Computed values

hybrid DFT (HSE06) run on bixbyite In2O3 [Ia-3], Mn on In's site, on the In site with 6 O neighbours at a mean 2.18 Å, net spin 3 μB at charge +1 and 4 μB at charge 0, in a metastable form at charge 0 finished: mass-weighted displacement ΔQ between charge states +1 and 0 = 2.57 amu^½ Å, max. atomic displacement, +1/0 = 0.30 angstrom
DD-r2SCAN run on beta-Ga2O3 [C2/m], Ca on Ga's site next to a vacancy of Ga, on the Ga site with 4 O neighbours at a mean 1.84 Å and the Ga site with 4 O neighbours at a mean 1.84 Å, net spin 3 μB at charge +3 and 4 μB at charge +2 (remark: it has rearranged away from the named sites; the same atoms are lower as another defect; the spin is unsure; one charge is never the lowest (negative U)) finished: mass-weighted displacement ΔQ between charge states +3 and +2 = 4.48 amu^½ Å, max. atomic displacement, +3/+2 = 0.70 angstrom